[hybrid DFT (HSE06)] unsaturated Ga bond with As_2O back-bonds near the interface of Al2O3 on cation-terminated In0.5Ga0.5As(001), 0.5 Å into the In0.5Ga0.5As from interface 2, the lower cation-terminated (001) face of In0.5Ga0.5As against Al2O3, total charge -1, reaction: Ga-H → H in one of that atom's back bonds (remark: one path at one site in one model; the bonds that change differ from those named; not checked against measurements): energy of the initial state relative to the neutral passivated site alone and an electron at the conduction edge of In0.5Ga0.5As = 0.82 eV, energy of the transition state relative to the neutral passivated site alone and an electron at the conduction edge of In0.5Ga0.5As = 2.16 eV, energy of the final state relative to the neutral passivated site alone and an electron at the conduction edge of In0.5Ga0.5As = 1.7 eV